Within HSE06 hybrid DFT, the (100) surface of KCuO2 (space group Cmcm) (6.7 Å film) is found to have an E$_{vac}$ − E$_{VBM}$ of 5.06 eV.
Within v2-sregTM, the (100) facet of Cs$_{2}$TeCl$_{4}$Br$_{2}$ (space group I4/mmm) (15.1 Å thick) is found to have an E$_{vac}$ − E$_{VBM}$ of 6.36 eV.
The (100) facet of Ag$_{2}$CdSiS$_{4}$ (space group I$\bar{4}$2m) (11.0 Å thick) was studied in HSE06 hybrid DFT, where its E$_{vac}$ − E$_{VBM}$ equals 6.72 eV.
The (311) facet of cuprite Cu$_{2}$O (6.4 Å thick) was studied in r2SCAN+D4, where its E$_{vac}$ − E$_{VBM}$ equals 4.79 eV. Experimentally, Cu2O (Pn-3m) has an ionisation energy of 5.15 eV (photoemission threshold).
Within r2SCAN meta-GGA, the (100) facet of ordered CdS$_{0.5}$Se$_{0.5}$ (space group Pmmn) (3.9 Å thick) is found to have an E$_{vac}$ − E$_{VBM}$ of 5.54 eV.
The (11$\bar{2}$0) facet of Cs$_{3}$K$_{2}$AuAs$_{2}$ (space group R$\bar{3}$m) (11.9 Å thick) was studied in r2SCAN meta-GGA, where its E$_{vac}$ − E$_{VBM}$ equals 2.10 eV.
Within DFT (PBEsol), the (11$\bar{2}$0) facet of CsLaTe$_{2}$ (space group R$\bar{3}$m) (11.7 Å thick) is found to have an E$_{vac}$ − E$_{VBM}$ of 4.10 eV.
Within SOGGA, the (100) facet of Zn$_{2}$NBr (space group Pna2$_{1}$) (15.5 Å thick) is found to have an E$_{vac}$ − E$_{VBM}$ of 5.63 eV.
The (0001) facet of SnTe$_{2}$ (space group P$\bar{3}$m1) (5.7 Å thick) was studied in MS-PBEl, where its E$_{vac}$ − E$_{VBM}$ equals 5.49 eV.
Within r2SCAN+rVV10, the (010) facet of Li$_{3}$SbNi$_{2}$O$_{6}$ (space group C2/m) (4.5 Å thick) is found to have an E$_{vac}$ − E$_{VBM}$ of 5.17 eV.
Within r2SCAN meta-GGA, the (001) facet of Si (space group C2/m) (H-passivated thin film, t = 12.5 Å) is found to have an E$_{vac}$ − E$_{VBM}$ of 4.60 eV.
Within N12, the (11$\bar{2}$0) facet of LiBa$_{2}$AgP$_{2}$ (space group P$\bar{6}$m2) (8.9 Å thick) is found to have an E$_{vac}$ − E$_{VBM}$ of 2.80 eV.